Calculated properties

Crystal & Symmetry & System & Method & Remark & Result \\
\hline
V6NiPt & Pm-3, no. 200 & - & LAK & doubtful: it includes the strain energy of another functional's geometry & formation energy per atom -0.3 eV atom⁻¹ \\
VWCN & R-3m, no. 166 & - & DFT-PBEsol & - & formation energy per atom -0.4 eV atom⁻¹ \\
TaPt2SeS4Te & Cm, no. 8 & - & r2SCAN+D3(BJ) & - & formation energy per atom -0.6 eV atom⁻¹ \\
BaPdLi2 & R-3m, no. 166 & constrained to the BaPdAg2 lattice & DFT (LDA) & without LO-TO splitting & maximum zone-center phonon frequency (no LO-TO splitting) 377 cm⁻¹ \\